Calculated properties

## Cu6Zn [R-3m, rhombohedral], +3% biaxial strain in the (0001) plane
PET-OMat-S (machine-learned potential) results
E_strain: 13.72 meV per atom
average of the two in-plane principal stresses (tension taken as positive): 5.625 GPa

## Cd3HgMg2Te6 [Cm, monoclinic], +3% biaxial strain in the (100) plane
r2SCAN+D3(BJ) results
hole eff. mass (directional harmonic avg.): 0.259 m_e

## Cs2Na4Ni2O5 [P42/mnm]
PBE+U results
a-axis lattice constant: 6.635 angstrom
cell parameter along the c axis: 10.29 angstrom

## Cu2F9MnRb3 [P4/mmm, tetragonal]
PBE+U results
formation energy from the elements: -2.58 eV/atom

## CdHg4S5 [Imm2]
r2SCAN meta-GGA results
bulk elastic modulus: 59 GPa

## SeSnTeZn [P3m1, trigonal]
DFT (PBEsol) results
average electron effective mass: 0.39 m_e

## AgInSe [P4/mmm, tetragonal], at 15 GPa
DFT (PBEsol) results
a-axis lattice constant: 3.500 angstrom
cell parameter along the c axis: 5.290 angstrom
volumetric mass density: 7.729 g/cc
mean NN distance: 2.532 angstrom

## HfSn3S4Se4, sheet
SCAN results
remark: doubtful
ionization energy: 6.36 eV